HfS2 (P-3m1) with 4.17% Nb substitution for Hf (6.2×10²⁰ cm⁻³), bulk layered crystal, periodic array of neutral dopants, at the undoped r2SCAN+rVV10 lattice, site symmetry 2/m, no spin-orbit coupling; TASK on r2SCAN+rVV10 geometries (remark: not checked against measurements; another form is close in energy, and other methods may prefer it); first moment of the minority-spin Nb d-derived conduction-band level, measured from the VBM 2.06 eV; onset of the minority-spin Nb d-derived conduction-band states above the VBM 1.81 eV; E_top(Nb d, minority spin, in CB) − E_VBM 2.65 eV; occupancy of the minority-spin Nb d level in the conduction band 0.0 %; minority-spin Nb d conduction-band level weight on Nb 41 %